Calculated properties

Within r²SCAN+rVV10, the reaction Sc-O + H2O → Sc-OH + H-O of one molecule with one Sc-O bond in amorphous Sc2O3 (at one 2.04 Å bond picked as typical, with the attacked Sc bonded to 5 O, and the leaving O to 4 Sc at angles of 88°, 89° and 134° to the bond, in the product) (remark: a learned potential made the glass; other bonds change too; the molecule falls apart with no barrier; the attacked bond doesn't fully break) is found to have a Bader charge on the attacked Sc atom of 2.04 e, a q_Bader(leaving O) of -1.42 e, a net Bader charge on the reacting molecule's O of -1.34 e and a q_Bader(transferred H) of 0.62 e.